Simulation summary

PBEsol+D3 run on Al2AsSb (P3m1) finished: minimum optical phonon frequency ω_min at the Γ point (imaginary modes negative) = 53.40 cm^-1
DFT-PBEsol run on Hf2PbBaO6 (Cm) (remark: doubtful: it relaxed to a cell whose proportions differ from the given one's by over 8%) finished: minimum optical phonon frequency ω_min at the Γ point (imaginary modes negative) = -30.03 cm^-1
DFT-r2SCAN run on YScSi2O7 (C2), at the lattice parameters of ScInSi2O7 finished: minimum optical phonon frequency ω_min at the Γ point (imaginary modes negative) = 122.1 cm^-1
DFT-PBEsol run on AlN, nanosheet finished: minimum optical phonon frequency ω_min at the Γ point (imaginary modes negative) = 414.5 cm^-1
MACE-MPA-0 (machine-learned potential) run on MoNb (Cmmm), (001) plane strained biaxially by -3%, remaining dimensions unchanged finished: minimum optical phonon frequency ω_min at the Γ point (imaginary modes negative) = 190.5 cm^-1
DFT (LDA) run on ordered In0.5Ga0.5S, nanosheet, isotropic in-plane strain of +2% finished: minimum optical phonon frequency ω_min at the Γ point (imaginary modes negative) = 54.03 cm^-1
Stillinger-Weber (force field) run on sphalerite-type CdTe, under uniaxial strain of +2.4% in the [001] direction finished: minimum optical phonon frequency ω_min at the Γ point (imaginary modes negative) = 167.0 cm^-1
Stillinger-Weber (force field) run on Zn2SSe (Pmn21) finished: minimum optical phonon frequency ω_min at the Γ point (imaginary modes negative) = 78.41 cm^-1
PBE+D3(BJ) run on SnSSe (P2/m), +1% uniaxial strain along [001] (remark: doubtful: the pseudopotential, basis or grid may have caused an error) finished: minimum optical phonon frequency ω_min at the Γ point (imaginary modes negative) = 61.40 cm^-1
PW91 run on wurtzite ZnO (P6_3mc), under uniaxial strain of -1% in the [1-100] direction finished: minimum optical phonon frequency ω_min at the Γ point (imaginary modes negative) = 97.60 cm^-1
PET-OMat-S (machine-learned potential) run on Pb4SSe3 (P4/mmm), -3% uniaxial strain along [001] finished: minimum optical phonon frequency ω_min at the Γ point (imaginary modes negative) = -40.55 cm^-1
PET-OMat-S (machine-learned potential) run on CuSbS2 (P3m1) finished: minimum optical phonon frequency ω_min at the Γ point (imaginary modes negative) = 21.42 cm^-1
PET-OMat-S (machine-learned potential) run on AgCu2Al3 (Fmm2) finished: minimum optical phonon frequency ω_min at the Γ point (imaginary modes negative) = 83.36 cm^-1
DFT-PBEsol run on ordered Ge0.9Si0.1 (I-4m2), under +2.4% shear between [001] and [100] finished: minimum optical phonon frequency ω_min at the Γ point (imaginary modes negative) = 60.87 cm^-1
PET-MAD-S 1.6+D3(BJ) (machine-learned potential) run on rutile SnO2 (P4_2/mnm), (110) plane strained biaxially by +0.75% finished: minimum optical phonon frequency ω_min at the Γ point (imaginary modes negative) = 120.9 cm^-1
SevenNet-0 (machine-learned potential) run on InAl3O6 (Cm) finished: minimum optical phonon frequency ω_min at the Γ point (imaginary modes negative) = 116.0 cm^-1
PET-OMat-S (machine-learned potential) run on Cu2Li3SbO6 (C2/m) finished: minimum optical phonon frequency ω_min at the Γ point (imaginary modes negative) = 71.43 cm^-1
DFT-PBE run on HfSiC2 (P3m1), under +2.25% shear between [1-100] and [0001] finished: minimum optical phonon frequency ω_min at the Γ point (imaginary modes negative) = 23.30 cm^-1
DFT-r2SCAN run on ordered CsI0.5Br0.5 (R-3m) finished: minimum optical phonon frequency ω_min at the Γ point (imaginary modes negative) = 45.87 cm^-1, ⟨ε_∞⟩ = 2.550
DFT-PBE run on GeSi2 (I-4m2), under uniaxial strain of -1% in the [001] direction finished: minimum optical phonon frequency ω_min at the Γ point (imaginary modes negative) = 98.53 cm^-1
DFT-r2SCAN run on GaIn2PAs2 (P3m1) finished: minimum optical phonon frequency ω_min at the Γ point (imaginary modes negative) = 32.04 cm^-1
MACE-MPA-0 (machine-learned potential) run on Ni2Pt3Cu5 (P2/m) finished: minimum optical phonon frequency ω_min at the Γ point (imaginary modes negative) = 56.72 cm^-1
MACE-MPA-0 (machine-learned potential) run on Ta2HfC3 (P-3m1) finished: minimum optical phonon frequency ω_min at the Γ point (imaginary modes negative) = 100.7 cm^-1
SevenNet-0 (machine-learned potential) run on ScGe2TaO6 (Pmm2) finished: minimum optical phonon frequency ω_min at the Γ point (imaginary modes negative) = -232.6 cm^-1
DFT-PBE run on cubic GaN, under uniaxial strain of +0.8% in the [001] direction finished: minimum optical phonon frequency ω_min at the Γ point (imaginary modes negative) = 510.3 cm^-1
PBEsol+U run on sulvanite-type VCu3Te4 (P-43m) finished: minimum optical phonon frequency ω_min at the Γ point (imaginary modes negative) = 54.52 cm^-1
SevenNet-0 (machine-learned potential) run on Ag2AuCl3 (Cmcm) (remark: doubtful: it relaxed to a cell whose proportions differ from the given one's by over 8%) finished: minimum optical phonon frequency ω_min at the Γ point (imaginary modes negative) = -97.10 cm^-1
Tersoff (force field) run on ordered Si0.5Ge0.5 (P3m1), under uniaxial strain of -0.5% in the [1-100] direction finished: minimum optical phonon frequency ω_min at the Γ point (imaginary modes negative) = 81.45 cm^-1
DFT-r2SCAN run on TiWC (P3m1) finished: minimum optical phonon frequency ω_min at the Γ point (imaginary modes negative) = 179.7 cm^-1
DFT-PBE run on GaS, sheet finished: minimum optical phonon frequency ω_min at the Γ point (imaginary modes negative) = 69.11 cm^-1
DFT-r2SCAN run on ordered Zr0.5Ti0.5C (R-3m) finished: minimum optical phonon frequency ω_min at the Γ point (imaginary modes negative) = 211.9 cm^-1
GFN1-xTB (tight binding) run on MoSe2, nanosheet, isotropic in-plane strain of +0.5% finished: minimum optical phonon frequency ω_min at the Γ point (imaginary modes negative) = 139.3 cm^-1